Computed values

Q: What does r2SCAN give for Al3AsSb2 (P3m1) (-2.4% biaxial strain in the (0001) plane, other dimensions held)?
A: The E_strain is 15.46 meV atom⁻¹ and the mean biaxial stress (tension positive) is -3.975 GPa.

Task: estimate the r²SCAN+D3(BJ) result for Hg3Al3Sb3SO2 (Cm).
Answer: volume per atom 26 Å^3/atom

Task: estimate the HSE06 result for ordered CaSn₀.₅Ge₀.₅P₂ (I4̄, tetragonal).
Answer: volume per atom 25 Å^3/atom

Task: estimate the r²SCAN+D3(BJ) result for ordered HfS₀.₅SeTe₀.₅ (P3m1, trigonal) (+1.5% uniaxial deformation along [112̄0], cell otherwise fixed).
Answer: D(E) averaged from about 0.2 eV below to about 0.2 eV above EF 0.159 states/eV per atom, E_strain 2.033 meV atom⁻¹ and tension-positive uniaxial stress 1.676 GPa

Task: estimate the r2SCAN result for Na₂BaSiTe₄ (I4̄2m, tetragonal) (in the Na₂BaSiSe₄ lattice).
Answer: mean NN distance 2.656 angstrom and d_avg (Te site to first-shell neighbours) 2.451 angstrom

Task: estimate the PBEsol result for ordered Pd₃In₁.₅Ga₀.₅Hf (Cmmm, orthorhombic).
Answer: D(E) averaged from about 0.4 eV below to about 0.4 eV above EF 0.374 states/eV per atom, Voigt–Reuss–Hill shear modulus 39.17 GPa, Hill Young's modulus EH 107.8 GPa, maximum zone-centre phonon frequency ω_max of the modelled cell 178.2 cm⁻¹, enthalpy of mixing ΔH_mix from the P4/mmm end members Pd₂InHf and Pd₂InGa -14.92 meV atom⁻¹ and νH 0.376

Q: What does HSE06+BSE give for ordered Mg₀.₃₇₅Zn₀.₆₂₅S (P3m1, trigonal)?
A: The 589 nm refractive index with excitonic contributions included is 2.393.

Q: What does r²SCAN+D3(BJ)-ATM give for cubic double perovskite strontium aluminum tantalate?
A: The volume per atom is 12 Å^3/atom.